Computed values

## NaMnHfS<sub>4</sub> (space group Cm, #8)
r²SCAN results
electrons per atom (filled shells, Mn 3d): 5.2
band centre from the Fermi level (filled shells, Mn 3d): -3.58 eV
electrons per atom (filled shells, Hf 5d): 2.6
electrons per atom (filled shells, S 3p): 4.8
band centre from the Fermi level (filled shells, S 3p): -3.25 eV

## La2Mg4RuPd (space group Amm2)
r²SCAN results
interband ε2 (3 eV): 9.4
interband ε2 (5 eV): 4.7

## CsCoRu2O8 (space group R-3)
r2SCAN+U results
energy of formation: -1.2 eV/atom

## AlPuO<sub>3</sub> (space group Pm-3m, #221)
r²SCAN results
net moment: 0.0 μB/atom